Computed values

copper tungsten selenide in P-42m by r2SCAN and r2SCAN+rVV10 (remark: signs depend on the cell's orientation) → ionic part of the EO coefficient r41 0.00 pm/V, ionic part of the EO coefficient r63 0.36 pm/V
Ba3In2P4 in Pnnm by r2SCAN and r2SCAN+rVV10 → electronic dielectric constant 8.78, lattice contribution to the static dielectric constant 6.94, index of refraction 2.96, birefringence δ 0.255, sub-gap reflectivity R 0.245, electronic polarizability αe 46.8 Å³ per formula unit